Formula, Space group, System, Functional, Remark, Result, experimental value
L12 PtCu₃, -, "biaxial ε∥ = -1%, (110) plane", DFT-HSE06, -, volume 12.7 Å³ per atom, -
In3Se2S, P3m1, -, MACE-MPA-0+D3(BJ) (machine-learned potential), without LO-TO splitting, highest zone-center phonon frequency 266 cm⁻¹, -
ZrGeO4, P4/nbm, -1% biaxial strain in the (001) plane, DSH, -, calculated band gap 6.60 eV, -
cubic titanium dioxide, Fm3̄m, -, HSE03, -, calculated band gap 2.37 eV, TiO2 (phase not stated): band gap = 3.0 eV (bulk)
antimony selenobromide, P3m1, "P3m1 site ordering, fraction of unlike pairs = 12%", rev-vdW-DF2, -, density of states within about 0.4 eV of the Fermi level 0.410 states/eV per atom; energy relative to the P63mc order 152.0 meV/atom, -
K₂SrCdSb₂, P4̄m2, -, DFT-PBEsol, doubtful, hole mass (harmonic mean over directions) 0.322 m_e, -
HfZr₂Ag₃, I4/mmm, -, DFT-r2SCAN, -, volume 19.4 Å³ per atom, -
L12-ordered AgCu₃, -, -, rev-vdW-DF2, -, bulk modulus 133 GPa, -
LiAgCu₄Ga₂S₈, Amm2, P = 10 GPa, DFT-r2SCAN, -, longest distance from Cu to its first shell of neighbours 2.199 Å; change in volume -10.27 %, -
Ac2HfN2Se2, I4/mmm, -, DFT-PBEsol, -, volume 20.7 Å³ per atom, -
Ni₃Pt₄Cu, P4/mmm, uniaxial [001] strain of +1%, DFT-PBEsol, -, lattice constant a 2.684 Å; lattice constant c 14.41 Å; density 16.31 g/cm³; mean distance to the nearest neighbour 2.609 Å; shortest distance from Pt to its first shell of neighbours 2.598 Å; longest distance from Pt to its first shell of neighbours 2.684 Å, -
NaSn₂As₂, R3̄m, uniaxial [11̄00] strain of +1.5%, PET-MAD-S 1.6 (machine-learned potential), -, "energy relative to the unstrained cell 0.733 meV/atom; uniaxial stress, positive in tension 0.583 GPa", -
Ba₃SrGe₂O₆, P3̄m1, lattice parameters set to Ba₃SrSn₂O₆ values, EV93, -, calculated band gap 2.60 eV, -
Ba₂RuFeO₆, Fm3̄m, uniaxial [111] strain of +1.5%, DFT-r2SCAN, -, volume 13.1 Å³ per atom, -
Sc₂Ga₄AlInO₁₂, C2, uniaxial [100] strain of +2%, DD-r²SCANH, -, calculated smallest direct gap 5.672 eV, -
Nb₈Ru, I4/mmm, -, PET-MAD-S 1.6 (machine-learned potential), -, volume 17.6 Å³ per atom, -
YC₁₂, Fm3̄m, lattice parameters set to YB₁₂ values, DFT-HSE06, -, density of states within about 0.4 eV of the Fermi level 0.252 states/eV per atom, -
Cd₃Zn₂Te₅, I4̄m2, -, PET-OMAD-S (machine-learned potential), -, shear modulus (Hill average) 17.22 GPa; Young's modulus (Hill average) 45.49 GPa; elastic constant C11 68.42 GPa; elastic constant C12 22.04 GPa; elastic constant C13 35.83 GPa; elastic constant C33 57.78 GPa, -
Bi₂O₂ClBr, -, "freestanding sheet, +1% equibiaxial in-plane strain", DFT-r2SCAN, without LO-TO splitting, highest zone-center phonon frequency 525 cm⁻¹, -
RhMoO5, Amm2, at 2 GPa, LAK, -, calculated band gap 0.00 eV, -
As₂SSe₂, R3̄m, P = 8 GPa, r²SCAN+D3(BJ), -, lattice constant a 3.614 Å; lattice constant c 25.64 Å; density 5.836 g/cm³; mean distance to the nearest neighbour 2.566 Å; shortest distance from As to its first shell of neighbours 2.553 Å; longest distance from As to its first shell of neighbours 2.617 Å, -
ReMo3O12, Im-3m, -, PET-OMat-S (machine-learned potential), -, lowest optical phonon at the zone centre (negative if imaginary) -116.5 cm⁻¹, -
CH₇P₇Se₄, Pc, -, r²SCAN+D3(BJ), -, volume 18.5 Å³ per atom, -
Pb₂SnTi₃O₉, Cmmm, -, WC, -, calculated band gap 1.32 eV, -
CaNiSi₂, R3̄m, -, DFT-PBEsol, -, bulk modulus 91 GPa, -
Mo6MnFeAl4C4, Cm, +1.6% uniaxial strain along [010], DFT-HSE06, -, net magnetic moment 0.20 μB per atom, -
chalcopyrite zinc silicon arsenide, -, uniaxial [001] strain of +2.4%, N12, -, mean electron effective mass 0.07 electron masses, -
ScSiSe₃, R3̄, "biaxial ε∥ = +3%, (0001) plane", PET-MAD-S 1.6+D3(BJ) (machine-learned potential), -, volume 25.2 Å³ per atom, -
CoNi3Ge2Si2, Amm2, -, DFT (LDA), doubtful: it includes the strain energy of another functional's geometry, formation energy -0.38 eV per atom, -
Co₅AlCu, I4mm, "biaxial ε∥ = +0.8%, (001) plane", PBEsol+DMFT, -, calculated band gap 0.00 eV, -
TiPt₂Al₅, P2/m, -, EAM (force field), -, volume 15.7 Å³ per atom, -
Y₅Ge₂O₁₂, C2/m, uniaxial [100] strain of -1.2%, DFT-PBEsol, -, volume 12.5 Å³ per atom, -